{"compound": "tetragonal AlPt₅ (101) surface", "space_group": "P4/mmm", "system": "10.8 Å film", "method": "LDA+SOC", "remark": "doubtful: it includes the strain energy of another functional's geometry", "surface energy [J m-2]": 2.07}
{"compound": "tetragonal GeHfS (100) surface", "space_group": "P4/nmm", "system": "7.2 Å film", "method": "r2SCAN meta-GGA", "remark": "doubtful: it includes the strain energy of another functional's geometry", "surface energy [J m-2]": 1.18}
{"compound": "tetragonal CuHf₃ (110) surface", "space_group": "P4/mmm", "system": "8.8 Å film", "method": "r2SCAN+rVV10", "surface energy [J m-2]": 2.14}
{"compound": "tetragonal NiPt₄ (110) surface", "space_group": "I4/m", "system": "4.3 Å film", "method": "BEEF-vdW", "remark": "doubtful: it includes the strain energy of another functional's geometry", "surface energy [J m-2]": 2.02}